DFT results

[r²SCAN+rVV10] a-TiO₂ (4.1 OH/nm²), reaction Hf(MeCp)2Me(OMe) → Hf(MeCp)2(OMe)* + Me* (Hf(MeCp)2Me(OMe) = methoxo(methyl)bis(methylcyclopentadienyl)hafnium), 1.46 nm² cell (remark: one patch of a glass that a learned potential made; the saddle covers only part of the step): Bader partial charge on the reacting Ti atom in the transition-state structure = 2.34 e, Bader partial charge on the reacting O atom in the transition-state structure = -1.21 e, Bader partial charge on the reacting Hf atom in the transition-state structure = 2.28 e, Bader partial charge on the reacting C atom in the transition-state structure = -0.49 e
[DD-r²SCAN] GaN (gallium nitride), Rh interstitial (Rhᵢ), net spin 2 μB at charge +1 and 1 μB at charge 0 (remark: one vibration describes it poorly; from an extrapolated curve; such barriers missed their lab check, and real ones can be far lower): classical hole-capture energy barrier from the crossing of the configuration-coordinate curves, initial charge 0 = 1.79 eV
[RPBE//rev-vdW-DF2] the reaction CH3NH2* → CH3NH* + H* on Al/Co-terminated CoAl(110) (remark: not checked against measurements): reaction energy for separately adsorbed reactants and products = -0.12 eV
[harmonic transition-state theory on RPBE//rev-vdW-DF2] reaction chd* → cyclo[CH2CHCHCHCHCH]* + H* on Al-terminated Al3Ti(110), chd: 1,3-cyclohexadiene: lg(k_rev/s⁻¹) at 300 °C, site-normalised, unit coverages = 6.4, common logarithm of the reaction probability per molecule striking the surface from the gas at 300 °C = -13.7
[HSE06-D3(BJ)//r²SCAN+rVV10] fluorinated wurtzite ZnO(10-10), with 11.9 F per nm², ligand transfer F* + HCl → Cl* + HF, which hands Cl to a top Zn atom (originally bonded to 4 F and 1 O), 1.34 nm² cell (remark: not checked against measurements; the surface is metastable, as it has a lower form): energy of adsorption before the reaction step (negative if bound) = -0.34 eV, ΔE_rxn (separated reactants → separated products) = -0.65 eV, reaction energy from the separated reactants to the adsorbed products, before desorption = -0.52 eV
[r²SCAN-D4/SMD//B3LYP-D4] the aqueous oxidation of the Si-Si bond of SiH2(SiH3)-SiH3 (a cluster model of silicon) by H2O2 with HF, 3 further explicit waters, etchant at 1 mol/L, its parts already together, one-step oxidation (remark: this method missed its lab check): largest free energy barrier at 25 °C measured from the reactants or any preceding minimum = 80.7 kJ mol⁻¹, log10 of the pseudo-first-order Eyring rate constant per bond in s⁻¹ at 25 °C and 1 mol/L preassociated etchant = -1.3
[HSE06 on HSE06+D3(BJ) geometries] amorphous HfO₂ film on a monolayer of MoS₂, Hf atom (bonded to 5 O at 1.96 to 2.11 Å; 3.3 Å from the defect's centre; 2.1 Å into the amorphous HfO2 from the interface) at an O dangling bond (backed by one Hf) (charge +1; 2.4 Å into the amorphous HfO2 from the interface) in a stack (remark: one small model of the interface; atoms move off their sites): IAO atomic charge of hafnium in the electronic ground state = 1.58 e
[r²SCAN+rVV10 on rescaled r²SCAN geometries] Mo₂C (dimolybdenum carbide) (Pbcn, orthorhombic), H bound to the C vacancy, H next to 6 Mo, including the vacancy's formation, H taken from H2 gas, removed C referred to the pure element (remark: not checked against measurements): heat of solution without zero-point correction = 0.54 eV, zero-point-corrected dissolution energy (zero-point term from r²SCAN) = 0.57 eV